With DFT-PBEsol, we obtain for a thin film exposing the (010) face of Ga3 Sn1 (film thickness ~8 Å, plane indexed on the ordered lattice, Zn replacing the outermost Sn atoms) a D(E) averaged from about 0.2 eV below to about 0.2 eV above EF of 0.425 states/eV per atom.
Calculations on the (001) surface of WMo2 (I4/mmm) (18.8 Å film) with DFT-PBEsol yield a D(E) averaged from about 0.2 eV below to about 0.2 eV above EF of 0.800 states/eV per atom.
With DFT-PBEsol, we obtain for Al6 Ni1 Pt3 (11-20) (P3m1) (thickness t = 4.2 Å) a D(E) averaged from about 0.2 eV below to about 0.2 eV above EF of 0.583 states/eV per atom.
With DFT-PBE, we obtain for a two-dimensional (2D) nanosheet of S6 Sn2 V1 (C2/m) (layer count 2) (remark: doubtful) a D(E) averaged from about 0.2 eV below to about 0.2 eV above EF of 0.246 states/eV per atom and a spin polarization ratio near the Fermi energy of 90.07 %.
With DFT-PBE, we obtain for Ag3 Pd1 (I4/mmm) a D(E) averaged from about 0.2 eV below to about 0.2 eV above EF of 0.291 states/eV per atom and an average vF of 10.03 10⁵ m/s.
With DFT-PBEsol, we obtain for NiCu2 (Immm) (remark: doubtful) a D(E) averaged from about 0.2 eV below to about 0.2 eV above EF of 0.554 states/eV per atom.
Calculations on D023 ZrAl3 (100) (thickness t = 8.0 Å) with DFT-PBEsol yield a D(E) averaged from about 0.2 eV below to about 0.2 eV above EF of 0.546 states/eV per atom.
Calculations on Al1 I2 Ti5 (I4/mmm) with optB88-vdW yield a D(E) averaged from about 0.2 eV below to about 0.2 eV above EF of 1.034 states/eV per atom.